Calculated properties

hexagonal Li2MnN (space group P6/mmm, #191) was studied in r2SCAN, where its net magnetic moment equals 0.00 μB per atom.

K4Na4Mg7CdH24 (space group C2/m) was studied in r2SCAN, where its net magnetic moment equals 0.00 μB per atom.

Within HSE06+D3, rhombohedral Be4BO4N (space group R3m, #160) is found to have a net magnetic moment of 0.00 μB per atom.

rhombohedral Zr4Co7Cu (space group R-3m, #166) was studied in r2SCAN, where its net magnetic moment equals 0.56 μB per atom.

Within r2SCAN, tetragonal CaScAl (space group I4/mmm, #139) (remark: the magnetic order is undecided) is found to have a net magnetic moment of 0.00 μB per atom.

Hf4Ti2TlPbB10 (space group P3m1) was studied in r2SCAN, where its net magnetic moment equals 0.00 μB per atom.

orthorhombic Li3Sr2CuSi2O8 (space group P21212, #18) was studied in r2SCAN, where its net magnetic moment equals 0.00 μB per atom.

triclinic AgBi8Sc7(BO3)16 (space group P-1, #2) was studied in r2SCAN, where its net magnetic moment equals 0.00 μB per atom.

Within HSE06, orthorhombic Lu2Ti3O7S2 (space group Cmc21, #36) is found to have a net magnetic moment of 0.00 μB per atom.

monoclinic W3Te2Se4 (space group C2/c, #15) was studied in r²SCAN+rVV10, where its net magnetic moment equals 0.00 μB per atom.

Within r2SCAN, Ba4AgGa6AsSe10S6 (space group Pm) is found to have a net magnetic moment of 0.00 μB per atom.

cubic FeCo2Ni (space group F-43m, #216) was studied in r2SCAN, where its net magnetic moment equals 1.85 μB per atom.

Within r2SCAN, trigonal YIr2O6 (space group P-31m, #162) is found to have a net magnetic moment of 0.00 μB per atom.

Fe10Al6B (space group P-31m) was studied in r2SCAN, where its net magnetic moment equals 1.37 μB per atom.

monoclinic titanium dioxide (TiO2) (space group Pc, #7) was studied in r2SCAN, where its net magnetic moment equals 0.00 μB per atom.

Within r2SCAN, BaLa10Ru7Rh3Si8O (space group Amm2) (remark: the magnetic order is undecided) is found to have a net magnetic moment of 0.03 μB per atom.

tetragonal Ga16BiAs15 (space group P-4m2, #115) was studied in r²SCANh, where its net magnetic moment equals 0.00 μB per atom.

Within r2SCAN, cubic TaFeGe (space group F-43m, #216) is found to have a net magnetic moment of 0.33 μB per atom.

rhombohedral BiAlO3 (space group R3c) was studied in r2SCAN, where its net magnetic moment equals 0.00 μB per atom.

Within r2SCAN, tetragonal Li2PbSiO4 (space group I-42m, #121) is found to have a net magnetic moment of 0.00 μB per atom.

monoclinic AgCdGaTe3 (space group Cm, #8) was studied in r²SCAN+rVV10, where its net magnetic moment equals 0.00 μB per atom.

Tl3Al5O12 (space group Ia-3d) was studied in r2SCAN, where its net magnetic moment equals 0.00 μB per atom.

orthorhombic CsTa28Nb16Bi8 (space group Amm2, #38) was studied in r2SCAN, where its net magnetic moment equals 0.00 μB per atom.

BaCaMgP2 (space group Cmc21) was studied in LAK, where its net magnetic moment equals 0.00 μB per atom.